Simulation summary

At the r2SCAN+rVV10 shifted to the HSE06 gap level, Cs2CaYbBi2 (P-4m2) shows a refractive index at long wavelengths of 2.46, an electronic permittivity of 6.05, a refractive index at 589 nm of 2.63, a birefringence at long wavelengths of 0.030, a birefringence at 589 nm of 0.065 and an onset of direct absorption at 1 per μm of 1.75 eV.